{"formula": "gaseous AlCl(NH2)", "case": "name: amidochloroaluminium", "xc": "binary-encounter-Bethe (BEB) theory on Hartree-Fock orbitals with an ωB97M-V threshold", "remark": "not checked against measurements", "10 eV total electron ionisation (EI) cross-section [Å²]": 0.309, "12 eV total electron ionisation (EI) cross-section [Å²]": 0.703, "15 eV total electron ionisation (EI) cross-section [Å²]": 1.88, "20 eV total electron ionisation (EI) cross-section [Å²]": 3.97, "30 eV total electron ionisation (EI) cross-section [Å²]": 6.62, "50 eV total electron ionisation (EI) cross-section [Å²]": 8.55}
{"formula": "gaseous HfPh(OMe)3", "case": "name: trimethoxo(phenyl)hafnium", "xc": "binary-encounter-Bethe (BEB) theory on Hartree-Fock orbitals with an ωB97M-V threshold", "remark": "not checked against measurements; Hartree-Fock's electronic state may differ from DFT's", "10 eV total electron ionisation (EI) cross-section [Å²]": 0.619, "12 eV total electron ionisation (EI) cross-section [Å²]": 1.63, "15 eV total electron ionisation (EI) cross-section [Å²]": 4.37, "20 eV total electron ionisation (EI) cross-section [Å²]": 10.1, "30 eV total electron ionisation (EI) cross-section [Å²]": 19.2, "50 eV total electron ionisation (EI) cross-section [Å²]": 27.1}
{"formula": "gaseous GeH3(SiMe3)", "case": "name: (trimethylsilyl)germane", "xc": "binary-encounter-Bethe (BEB) theory on Hartree-Fock orbitals with an ωB97M-V threshold", "remark": "not checked against measurements", "10 eV total electron ionisation (EI) cross-section [Å²]": 0.117, "12 eV total electron ionisation (EI) cross-section [Å²]": 0.577, "15 eV total electron ionisation (EI) cross-section [Å²]": 2.32, "20 eV total electron ionisation (EI) cross-section [Å²]": 6.39, "30 eV total electron ionisation (EI) cross-section [Å²]": 12.0, "50 eV total electron ionisation (EI) cross-section [Å²]": 16.0}
{"formula": "gaseous SiF3(dmp)", "case": "name: (3-dimethylaminopropyl)trifluorosilane", "xc": "binary-encounter-Bethe (BEB) theory on Hartree-Fock orbitals with an ωB97M-V threshold", "remark": "not checked against measurements", "10 eV total electron ionisation (EI) cross-section [Å²]": 0.0107, "12 eV total electron ionisation (EI) cross-section [Å²]": 0.241, "15 eV total electron ionisation (EI) cross-section [Å²]": 0.968, "20 eV total electron ionisation (EI) cross-section [Å²]": 4.05, "30 eV total electron ionisation (EI) cross-section [Å²]": 10.3, "50 eV total electron ionisation (EI) cross-section [Å²]": 16.4}
{"formula": "gaseous GaHMe2", "case": "name: hydridodimethylgallium", "xc": "binary-encounter-Bethe (BEB) theory on Hartree-Fock orbitals with an ωB97M-V threshold", "remark": "not checked against measurements", "10 eV total electron ionisation (EI) cross-section [Å²]": 0.0139, "12 eV total electron ionisation (EI) cross-section [Å²]": 0.423, "15 eV total electron ionisation (EI) cross-section [Å²]": 1.23, "20 eV total electron ionisation (EI) cross-section [Å²]": 3.54, "30 eV total electron ionisation (EI) cross-section [Å²]": 6.57, "50 eV total electron ionisation (EI) cross-section [Å²]": 9.02}
{"formula": "gaseous Sb(vinyl)Cl2", "case": "name: dichloro(vinyl)antimony", "xc": "binary-encounter-Bethe (BEB) theory on Hartree-Fock orbitals with an ωB97M-V threshold", "remark": "not checked against measurements", "10 eV total electron ionisation (EI) cross-section [Å²]": 0.0479, "12 eV total electron ionisation (EI) cross-section [Å²]": 0.521, "15 eV total electron ionisation (EI) cross-section [Å²]": 2.41, "20 eV total electron ionisation (EI) cross-section [Å²]": 5.96, "30 eV total electron ionisation (EI) cross-section [Å²]": 10.7, "50 eV total electron ionisation (EI) cross-section [Å²]": 14.4}
{"formula": "gaseous CoBr(CO)3", "case": "name: bromotricarbonylcobalt", "xc": "binary-encounter-Bethe (BEB) theory on Hartree-Fock orbitals with an ωB97M-V threshold", "remark": "not checked against measurements; Hartree-Fock's electronic state may differ from DFT's; a ground state's spin is unsure", "10 eV total electron ionisation (EI) cross-section [Å²]": 0.0677, "12 eV total electron ionisation (EI) cross-section [Å²]": 0.811, "15 eV total electron ionisation (EI) cross-section [Å²]": 2.17, "20 eV total electron ionisation (EI) cross-section [Å²]": 4.29, "30 eV total electron ionisation (EI) cross-section [Å²]": 8.36, "50 eV total electron ionisation (EI) cross-section [Å²]": 12.2}
{"formula": "gaseous GaMe3(NCMe)", "case": "name: (acetonitrile)trimethylgallium", "xc": "binary-encounter-Bethe (BEB) theory on Hartree-Fock orbitals with an ωB97M-V threshold", "remark": "not checked against measurements", "10 eV total electron ionisation (EI) cross-section [Å²]": 0.515, "12 eV total electron ionisation (EI) cross-section [Å²]": 1.24, "15 eV total electron ionisation (EI) cross-section [Å²]": 2.95, "20 eV total electron ionisation (EI) cross-section [Å²]": 7.02, "30 eV total electron ionisation (EI) cross-section [Å²]": 12.9, "50 eV total electron ionisation (EI) cross-section [Å²]": 17.8}
{"formula": "gaseous Ga(OH)2", "case": "name: dihydroxogallium", "xc": "binary-encounter-Bethe (BEB) theory on Hartree-Fock orbitals with an ωB97M-V threshold", "remark": "not checked against measurements", "10 eV total electron ionisation (EI) cross-section [Å²]": 0.101, "12 eV total electron ionisation (EI) cross-section [Å²]": 0.273, "15 eV total electron ionisation (EI) cross-section [Å²]": 0.722, "20 eV total electron ionisation (EI) cross-section [Å²]": 1.93, "30 eV total electron ionisation (EI) cross-section [Å²]": 3.79, "50 eV total electron ionisation (EI) cross-section [Å²]": 5.59}
{"formula": "gaseous MnS2", "case": "name: manganese disulfide", "xc": "binary-encounter-Bethe (BEB) theory on Hartree-Fock orbitals with an ωB97M-V threshold", "remark": "not checked against measurements; its ionization threshold is unsure; Hartree-Fock's electronic state may differ from DFT's; spin-contaminated", "10 eV total electron ionisation (EI) cross-section [Å²]": 0.138, "12 eV total electron ionisation (EI) cross-section [Å²]": 0.945, "15 eV total electron ionisation (EI) cross-section [Å²]": 2.84, "20 eV total electron ionisation (EI) cross-section [Å²]": 5.37, "30 eV total electron ionisation (EI) cross-section [Å²]": 8.38, "50 eV total electron ionisation (EI) cross-section [Å²]": 10.4}
{"formula": "gaseous ZnHEt", "case": "name: ethylhydridozinc", "xc": "binary-encounter-Bethe (BEB) theory on Hartree-Fock orbitals with an ωB97M-V threshold", "remark": "not checked against measurements", "10 eV total electron ionisation (EI) cross-section [Å²]": 0.0942, "12 eV total electron ionisation (EI) cross-section [Å²]": 0.432, "15 eV total electron ionisation (EI) cross-section [Å²]": 1.41, "20 eV total electron ionisation (EI) cross-section [Å²]": 3.41, "30 eV total electron ionisation (EI) cross-section [Å²]": 6.21, "50 eV total electron ionisation (EI) cross-section [Å²]": 8.50}
{"formula": "gaseous AlCl2(NiPr2)", "case": "name: dichloro(diisopropylamido)aluminium", "xc": "binary-encounter-Bethe (BEB) theory on Hartree-Fock orbitals with an ωB97M-V threshold", "remark": "not checked against measurements", "10 eV total electron ionisation (EI) cross-section [Å²]": 0.251, "12 eV total electron ionisation (EI) cross-section [Å²]": 0.577, "15 eV total electron ionisation (EI) cross-section [Å²]": 2.54, "20 eV total electron ionisation (EI) cross-section [Å²]": 8.43, "30 eV total electron ionisation (EI) cross-section [Å²]": 17.1, "50 eV total electron ionisation (EI) cross-section [Å²]": 24.4}
{"formula": "gaseous CoF", "case": "name: cobalt monofluoride", "xc": "binary-encounter-Bethe (BEB) theory on Hartree-Fock orbitals with an ωB97M-V threshold", "remark": "not checked against measurements; Hartree-Fock's electronic state may differ from DFT's; a ground state's spin is unsure; spin-contaminated", "10 eV total electron ionisation (EI) cross-section [Å²]": 0.175, "12 eV total electron ionisation (EI) cross-section [Å²]": 0.450, "15 eV total electron ionisation (EI) cross-section [Å²]": 0.799, "20 eV total electron ionisation (EI) cross-section [Å²]": 1.55, "30 eV total electron ionisation (EI) cross-section [Å²]": 2.70, "50 eV total electron ionisation (EI) cross-section [Å²]": 3.72}
{"formula": "gaseous S(NH2)2", "case": "name: diamidosulfur", "xc": "binary-encounter-Bethe (BEB) theory on Hartree-Fock orbitals with an ωB97M-V threshold", "remark": "not checked against measurements", "10 eV total electron ionisation (EI) cross-section [Å²]": 0.170, "12 eV total electron ionisation (EI) cross-section [Å²]": 0.672, "15 eV total electron ionisation (EI) cross-section [Å²]": 1.72, "20 eV total electron ionisation (EI) cross-section [Å²]": 3.42, "30 eV total electron ionisation (EI) cross-section [Å²]": 6.00, "50 eV total electron ionisation (EI) cross-section [Å²]": 8.16}
{"formula": "gaseous CoMe2", "case": "name: dimethylcobalt", "xc": "binary-encounter-Bethe (BEB) theory on Hartree-Fock orbitals with an ωB97M-V threshold", "remark": "not checked against measurements; its ionization threshold is unsure; Hartree-Fock's electronic state may differ from DFT's", "10 eV total electron ionisation (EI) cross-section [Å²]": 0.117, "12 eV total electron ionisation (EI) cross-section [Å²]": 0.508, "15 eV total electron ionisation (EI) cross-section [Å²]": 1.48, "20 eV total electron ionisation (EI) cross-section [Å²]": 3.60, "30 eV total electron ionisation (EI) cross-section [Å²]": 6.50, "50 eV total electron ionisation (EI) cross-section [Å²]": 8.88}
{"formula": "gaseous GaMe2(SiCl3)", "case": "name: dimethyl(trichlorosilyl)gallium", "xc": "binary-encounter-Bethe (BEB) theory on Hartree-Fock orbitals with an ωB97M-V threshold", "remark": "not checked against measurements", "10 eV total electron ionisation (EI) cross-section [Å²]": 0.106, "12 eV total electron ionisation (EI) cross-section [Å²]": 0.542, "15 eV total electron ionisation (EI) cross-section [Å²]": 2.30, "20 eV total electron ionisation (EI) cross-section [Å²]": 7.29, "30 eV total electron ionisation (EI) cross-section [Å²]": 14.0, "50 eV total electron ionisation (EI) cross-section [Å²]": 19.4}
{"formula": "gaseous CBr2", "case": "name: dibromomethylene", "xc": "binary-encounter-Bethe (BEB) theory on Hartree-Fock orbitals with an ωB97M-V threshold", "remark": "not checked against measurements", "10 eV total electron ionisation (EI) cross-section [Å²]": 0.0654, "12 eV total electron ionisation (EI) cross-section [Å²]": 0.479, "15 eV total electron ionisation (EI) cross-section [Å²]": 1.77, "20 eV total electron ionisation (EI) cross-section [Å²]": 4.19, "30 eV total electron ionisation (EI) cross-section [Å²]": 7.14, "50 eV total electron ionisation (EI) cross-section [Å²]": 9.28}
{"formula": "gaseous PdOBr", "case": "name: bromooxopalladium", "xc": "binary-encounter-Bethe (BEB) theory on Hartree-Fock orbitals with an ωB97M-V threshold", "remark": "not checked against measurements; its ionization threshold is unsure; Hartree-Fock's electronic state may differ from DFT's", "10 eV total electron ionisation (EI) cross-section [Å²]": 0.00829, "12 eV total electron ionisation (EI) cross-section [Å²]": 0.784, "15 eV total electron ionisation (EI) cross-section [Å²]": 2.17, "20 eV total electron ionisation (EI) cross-section [Å²]": 4.44, "30 eV total electron ionisation (EI) cross-section [Å²]": 7.37, "50 eV total electron ionisation (EI) cross-section [Å²]": 9.66}
{"formula": "gaseous SiCl(NMe2)3", "case": "name: chlorotris(dimethylamino)silane", "xc": "binary-encounter-Bethe (BEB) theory on Hartree-Fock orbitals with an ωB97M-V threshold", "remark": "not checked against measurements", "10 eV total electron ionisation (EI) cross-section [Å²]": 0.591, "12 eV total electron ionisation (EI) cross-section [Å²]": 1.51, "15 eV total electron ionisation (EI) cross-section [Å²]": 3.74, "20 eV total electron ionisation (EI) cross-section [Å²]": 9.75, "30 eV total electron ionisation (EI) cross-section [Å²]": 19.0, "50 eV total electron ionisation (EI) cross-section [Å²]": 27.0}
{"formula": "gaseous NBr3", "case": "name: nitrogen tribromide", "xc": "binary-encounter-Bethe (BEB) theory on Hartree-Fock orbitals with an ωB97M-V threshold", "remark": "not checked against measurements", "10 eV total electron ionisation (EI) cross-section [Å²]": 0.0448, "12 eV total electron ionisation (EI) cross-section [Å²]": 0.547, "15 eV total electron ionisation (EI) cross-section [Å²]": 2.49, "20 eV total electron ionisation (EI) cross-section [Å²]": 5.71, "30 eV total electron ionisation (EI) cross-section [Å²]": 9.75, "50 eV total electron ionisation (EI) cross-section [Å²]": 12.8}
{"formula": "gaseous PtH", "case": "name: platinum monohydride", "xc": "binary-encounter-Bethe (BEB) theory on Hartree-Fock orbitals with an ωB97M-V threshold", "remark": "not checked against measurements; its ionization threshold is unsure; Hartree-Fock's electronic state may differ from DFT's", "10 eV total electron ionisation (EI) cross-section [Å²]": 0.0703, "12 eV total electron ionisation (EI) cross-section [Å²]": 0.592, "15 eV total electron ionisation (EI) cross-section [Å²]": 1.79, "20 eV total electron ionisation (EI) cross-section [Å²]": 3.54, "30 eV total electron ionisation (EI) cross-section [Å²]": 5.59, "50 eV total electron ionisation (EI) cross-section [Å²]": 7.02}
{"formula": "gaseous GeI2", "case": "name: diiodogermylene", "xc": "binary-encounter-Bethe (BEB) theory on Hartree-Fock orbitals with an ωB97M-V threshold", "remark": "not checked against measurements", "10 eV total electron ionisation (EI) cross-section [Å²]": 0.321, "12 eV total electron ionisation (EI) cross-section [Å²]": 1.89, "15 eV total electron ionisation (EI) cross-section [Å²]": 4.94, "20 eV total electron ionisation (EI) cross-section [Å²]": 8.65, "30 eV total electron ionisation (EI) cross-section [Å²]": 12.6, "50 eV total electron ionisation (EI) cross-section [Å²]": 14.4}
{"formula": "gaseous GeF(OH)2", "case": "name: fluorodihydroxogermanium", "xc": "binary-encounter-Bethe (BEB) theory on Hartree-Fock orbitals with an ωB97M-V threshold", "remark": "not checked against measurements", "10 eV total electron ionisation (EI) cross-section [Å²]": 0.0200, "12 eV total electron ionisation (EI) cross-section [Å²]": 0.154, "15 eV total electron ionisation (EI) cross-section [Å²]": 0.392, "20 eV total electron ionisation (EI) cross-section [Å²]": 1.47, "30 eV total electron ionisation (EI) cross-section [Å²]": 3.70, "50 eV total electron ionisation (EI) cross-section [Å²]": 5.91}
{"formula": "gaseous WCl4Br", "case": "name: bromotetrachlorotungsten", "xc": "binary-encounter-Bethe (BEB) theory on Hartree-Fock orbitals with an ωB97M-V threshold", "remark": "not checked against measurements; its ionization threshold is unsure; Hartree-Fock's electronic state may differ from DFT's", "10 eV total electron ionisation (EI) cross-section [Å²]": 0.0856, "12 eV total electron ionisation (EI) cross-section [Å²]": 0.284, "15 eV total electron ionisation (EI) cross-section [Å²]": 2.06, "20 eV total electron ionisation (EI) cross-section [Å²]": 6.86, "30 eV total electron ionisation (EI) cross-section [Å²]": 13.3, "50 eV total electron ionisation (EI) cross-section [Å²]": 18.3}